{"formula": "VRhAu", "sg": "I4mm", "case": "in the NbRhAu lattice", "xc": "revTPSS", "magnetic moment [μB per atom]": 0.18}
{"formula": "Pb3CdSe4", "sg": "I4/mmm", "xc": "GFN1-xTB (tight binding)", "lowest optical phonon at the zone centre (negative if imaginary) [cm⁻¹]": 36.07}
{"formula": "ordered PbS0.625Se0.375", "sg": "C2/m", "case": "C2/m-type order, 46% pairs of dissimilar atoms", "xc": "DFT (LDA)", "remark": "doubtful: it includes the strain energy of another functional's geometry", "energy relative to the Cm order with 42% unlike pairs [meV/atom]": -1.013}
{"formula": "Ta2MoS4Se2", "sg": "P-6m2", "case": "+1.5% biaxial strain in the (0001) plane", "xc": "r2SCAN+rVV10", "density of states within about 0.2 eV of the Fermi level [states/eV per atom]": 0.578, "energy relative to the unstrained cell [meV/atom]": 6.669, "mean in-plane stress, positive in tension [GPa]": 3.563}
{"formula": "Na2Ge2Se5", "sg": "P21/c", "xc": "DFT-HSE06", "formation energy [eV per atom]": -0.67}
{"formula": "Ti8C2N3", "sg": "C2/m", "xc": "DFT-r2SCAN", "volume [Å³ per atom]": 11.9}
{"formula": "CdHg3Zn4Se8", "sg": "P3m1", "case": "+1.6% biaxial strain in the (10-10) plane, other dimensions held", "xc": "Stillinger-Weber (force field)", "energy relative to the unstrained cell [meV/atom]": 5.246, "mean in-plane stress, positive in tension [GPa]": 2.048}
{"formula": "FeCoPd6", "sg": "P4/mmm", "case": "-0.75% isotropic strain within the (001) plane", "xc": "rVV10", "volume [Å³ per atom]": 14.8}
{"formula": "ordered CdS0.5Se0.25Te0.25", "sg": "P3m1", "case": "ε_[0001] = -3%, uniaxial", "xc": "DFT-r2SCAN", "energy relative to the unstrained cell [meV/atom]": 4.819, "uniaxial stress, positive in tension [GPa]": -1.630}
{"formula": "WPd6Ga", "sg": "P4/mmm", "xc": "DFT-HSE06", "remark": "doubtful: it includes the strain energy of another functional's geometry", "formation energy [eV per atom]": -0.34}
{"formula": "Fe3CoNi2", "sg": "C2/m", "xc": "SevenNet-0 (machine-learned potential)", "volume [Å³ per atom]": 11.3}
{"formula": "C5H5NO", "sg": "P41212", "case": "at 6 GPa", "xc": "HSE06+D3", "computed band gap [eV]": 4.21}